Computed values

r2SCAN+rVV10 run on bilayer of PtSSe (S-Pt-Se from the bottom) on H-MoTe2 with its upper layer shifted 5/12 of the cell's long diagonal from AbA AbC stacking, sites lettered from the bottom, anions in capitals, strained to a common lattice, AbA BcA is at 1/3 (remark: not checked against measurements) finished: energy relative to AbA BcA stacking = 17.21 meV per unit cell, interlayer spacing between the facing atomic planes = 3.203 Å, electrostatic potential step (vacuum above minus below) = 336.0 mV